Simulation summary

r2SCAN+rVV10 with HSE06 band edges gives a Si-for-Al substitution (Si_Al) in chalcopyrite LiAlTe₂ an E_ZPL (hole capture, initial charge 0) of 1.88 eV, a relaxation energy for hole capture in charge state 0 of 0.37 eV, a mean phonon energy of the q → q + 1 hole-capture transition with q = 0 of 24 meV, a lower-bound Huang-Rhys factor for capture of a hole by the defect with charge 0 of 15.4, a ΔE_b (classical, nonradiative hole capture, q = 0) of 1.54 eV and a photoluminescence peak energy for radiative recombination of a valence-band hole with the defect in charge state 0 of 1.51 eV.
r2SCAN with HSE06 band edges gives a Ba monovacancy (V_Ba) in double perovskite Ba₂CaTeO₆ (remark: further charges may be stable) a ZPL energy for electron capture by the -1 charge state of 4.19 eV, a d_FC (electron capture, initial charge state -1) of 1.06 eV, an average phonon energy ⟨ħω⟩ for electron trapping at a defect of charge -1 of 52 meV, a lower bound on the Huang–Rhys factor S for electron capture in charge state -1 of 20.2, a classical nonradiative multiphonon (NMP) barrier for electron capture in charge state -1 of 2.31 eV and an emission peak energy for radiative electron capture in charge state -1 of 3.13 eV.